Calculated properties

the Mo(CO)6 → SiCl4 → H2 thermal ALD cycle for MoSi2 on Si-terminated hex-MoSi2(10-11) (doses: 10 Pa for 2 s then 100 Pa for 10 s then 100 Pa for 10 s, with 5 s purges) was studied in a mean-field microkinetic model on RPBE//rev-vdW-DF2 (worse than guessing on published processes) (remark: this model missed its lab check; the model has no sink for the precursor's carbon, so any that stays limits growth; no growth of MoSi2; that may be false, as this functional puts deposition too far uphill), where its net number of Mo atoms deposited per unit area per cycle at 100 °C equals 0.00 atoms/nm², its net number of Si atoms deposited per unit area per cycle at 100 °C equals 0.00 atoms/nm², its net number of Mo atoms deposited per unit area per cycle at 200 °C equals 0.00 atoms/nm², its net number of Si atoms deposited per unit area per cycle at 200 °C equals 0.00 atoms/nm², its net number of Mo atoms deposited per unit area per cycle at 300 °C equals 0.00 atoms/nm² and its net number of Si atoms deposited per unit area per cycle at 300 °C equals 0.00 atoms/nm².

thermal ALD of Mo on Mo(110) from MoH2Cp2, then N2O (doses: 10 Pa for 2 s then 100 Pa for 10 s, with 5 s purges) was studied in a mean-field microkinetic model on RPBE//rev-vdW-DF2 (worse than guessing on published processes) (remark: this model missed its lab check; the precursor already loosens a ligand as it lands; the model has no sink for the precursor's carbon, so any that stays limits growth; saturation is unsure, as dense layers rebuild the surface; no growth of Mo, with solid Mo4O11 favoured; that may be false, as this functional puts deposition too far uphill), where its net number of Mo atoms deposited per unit area per cycle at 100 °C equals 0.00 atoms/nm².

Within a mean-field microkinetic model on RPBE//rev-vdW-DF2 (worse than guessing on published processes), thermal ALD of Mo2N on Mo/N-terminated β-Mo2N(001) from MoF5, then NH3, then H2 (doses: 10 Pa for 2 s then 100 Pa for 10 s then 100 Pa for 10 s, with 5 s purges) (remark: this model missed its lab check; the model lacks some of a nitride's states, so a lack of growth may be false; growth from the precursor alone may be false; saturation is unsure, as dense layers rebuild the surface; self-limited growth, off the film's composition) is found to have a net number of Mo atoms deposited per unit area per cycle at 300 °C of 0.59 atoms/nm² and a net number of N atoms deposited per unit area per cycle at 300 °C of 0.031 atoms/nm².